Task: estimate the TPSS result for AsGaIn2Sb2 [No. 5] (C2 order with 56% unlike pairs) (remark: doubtful: it includes the strain energy of another functional's geometry).
Answer: formation energy 0.02 eV/atom